Calculations on HfRu2Sb2Zr [P-4m2] (-1.2% uniaxial strain along [110]) with MACE-MPA-0 (machine-learned potential) (remark: without LO-TO splitting) yield a highest zone-center phonon of 220 cm⁻¹.